formula, space group, theory, remark, result
KAlTe2, #140, PBE+D3(BJ), -, highest zone-centre vibration of the computed cell 338.6 cm⁻¹
K4Na4O2I3Cl, Amm2, MACE-MPA-0 (machine-learned potential), -, highest zone-centre vibration of the computed cell 410.0 cm⁻¹
Hf3NbTi4Si8, #25, PET-OMat-S (machine-learned potential), -, highest zone-centre vibration of the computed cell 376.0 cm⁻¹
Sr2TiZrO6, P4/mcc, MACE-MPA-0 (machine-learned potential), -, highest zone-centre vibration of the computed cell 826.8 cm⁻¹
Rb2TeBrCl5, I4mm, r²SCAN, -, highest zone-centre vibration of the computed cell 278.8 cm⁻¹
In2Ga2AsSc3N8, #6, SevenNet-l3i5 (machine-learned potential), doubtful: it relaxed to a cell whose proportions differ from the given one's by over 8%, highest zone-centre vibration of the computed cell 582.3 cm⁻¹; energy of mixing from In2Ga3Sc3N8 and In2As3Sc3N8 in the Pm structure 23.85 meV/atom
Al2PSb, #8, PET-MAD-S 1.6 (machine-learned potential), -, highest zone-centre vibration of the computed cell 409.8 cm⁻¹
NaLi3Cl4, #221, PBE+D3(BJ), -, highest zone-centre vibration of the computed cell 299.8 cm⁻¹; energy of mixing from NaCl and LiCl in the Fm-3m structure 35.91 meV/atom
TiGe2O6, C222, GGA-PBE, -, highest zone-centre vibration of the computed cell 970.0 cm⁻¹
TlAlSe2, #140, rev-vdW-DF2, -, highest zone-centre vibration of the computed cell 385.9 cm⁻¹
InAlSb2, Pmn21, GGA-PBEsol, -, highest zone-centre vibration of the computed cell 304.4 cm⁻¹
K4Na4O2ICl3, #38, MACE-MPA-0 (machine-learned potential), -, highest zone-centre vibration of the computed cell 426.7 cm⁻¹